[LDA on r2SCAN+rVV10 geometries] freestanding (111)-oriented ZrO2 thin film 5 cation layers thick, cut from the ferroelectric orthorhombic Pca2_1 phase, polar axis along c, 3 NH3 adsorbed on each surface per 46 Å² cell (remark: not checked against measurements; sensitive to the arrangement of H): vacuum level at the polarization's positive face minus that at its negative face = -1.19 eV
[PBEsol on r2SCAN+rVV10 geometries] freestanding (100)-oriented Hf0.5Zr0.5O2 thin film 6 cation layers thick, cut from the ferroelectric orthorhombic Pca2_1 phase, P_s along c, interleaved Hf and Zr atomic layers, double-sided HCl adsorption, 2 per side per 26 Å² cell (remark: not checked against measurements; sensitive to the arrangement of H): vacuum level at the polarization's positive face minus that at its negative face = -0.22 eV
[LDA on r2SCAN+rVV10 geometries] freestanding (011)-oriented HfO2 thin film 8 cation layers thick, cut from the ferroelectric orthorhombic Pca2_1 phase, ε_biaxial = +3%, 1 OH⁻(ads) on P+ and 1 H⁺(ads) on P− per cell of area 39 Å², polar axis ∥ [001] (remark: not checked against measurements; sensitive to the arrangement of H): vacuum level at the polarization's positive face minus that at its negative face = 1.58 eV